{"compound": "Ti₂NbPt₃", "space_group": "Imma", "method": "r²SCAN", "modulus of elasticity in shear [GPa]": 102, "elastic modulus (E) [GPa]": 265, "Poisson's ratio ν": 0.30, "mass density [g cm⁻³]": 13.7, "bulk modulus B [GPa]": 219, "universal anisotropic index": 0.91}
{"compound": "BaCaTa₂O₇", "space_group": "Immm", "method": "r²SCAN", "modulus of elasticity in shear [GPa]": 75.7, "elastic modulus (E) [GPa]": 192, "Poisson's ratio ν": 0.27, "mass density [g cm⁻³]": 7.00, "bulk modulus B [GPa]": 133, "universal anisotropic index": 0.94}
{"compound": "Sn₅GeSb₄", "space_group": "I4/mmm", "method": "r2SCAN+rVV10", "modulus of elasticity in shear [GPa]": 29.8, "elastic modulus (E) [GPa]": 76.9, "Poisson's ratio ν": 0.29, "mass density [g cm⁻³]": 6.97, "bulk modulus B [GPa]": 61.5, "universal anisotropic index": 1.9}
{"compound": "Hf₄Fe₃Ir", "space_group": "Pmmm", "method": "r²SCAN", "modulus of elasticity in shear [GPa]": 77.7, "elastic modulus (E) [GPa]": 203, "Poisson's ratio ν": 0.30, "mass density [g cm⁻³]": 13.9, "bulk modulus B [GPa]": 172, "universal anisotropic index": 0.11}